Calculated properties

[harmonic transition-state theory on RPBE//rev-vdW-DF2] elementary step CH₂CHC* → CHCHC* + H* on β-Mo₂N(001) (Mo/N termination) (remark: the program warned about an electronic state): 200 °C forward rate constant, log10(k/s⁻¹) = -1.6, 300 °C forward rate constant, log10(k/s⁻¹) = 1.0, 400 °C forward rate constant, log10(k/s⁻¹) = 2.9
[HISS] Ge, Pt substitutional, total magnetic moment 1 μB for q = +1 and 0 μB for q = 0 (remark: the spin is unsure; such values missed their lab check): Franck–Condon shift dFC in charge state +1, from the geometry of charge state 0 = 0.11 eV, SHR in charge state +1, from the geometry of charge state 0 = 9.5, 1D effective phonon energy ħΩ, charge +1, +1/0 CCD = 12 meV, Franck–Condon shift dFC in charge state 0, from the geometry of charge state +1 = 0.13 eV, SHR in charge state 0, from the geometry of charge state +1 = 10, 1D effective phonon energy ħΩ, charge 0, +1/0 CCD = 12 meV
[r2SCAN] a-InGaZnO₄ cooled at a rate of 270 × 10¹² K/s, O atom (neighbours Ga at 1.85 Å (which has 4 O), In at 2.11 Å (5 O), In at 2.13 Å (5 O); 2.42 Å from the defect) at an O vacancy (charge +2; the missing O was bonded to 1 In, 1 Ga and 2 Zn; nearest metals Ga at 2.2 Å, In at 2.4 Å, Zn at 2.7 Å, Zn at 2.9 Å and Ga at 3.3 Å) (remark: not checked against measurements; a learned potential made the glass; without the cell's charged background, about 0.2 eV higher per unit of positive charge; with the core hole its sign may differ): initial-state O 1s binding energy relative to the average for oxygen in the defect-free film = 0.61 eV, O 1s binding energy shift without final-state effects, relative to the same atom in the absence of the defect = 0.87 eV
[ωB97M(2)//PBE0-D3(BJ)] gas-phase reaction Hf(NMe2)(OH)3 → Hf(NMe2)(OH)2 + OH (remark: not checked against measurements): bond dissociation enthalpy at 298 K = 536.4 kJ mol⁻¹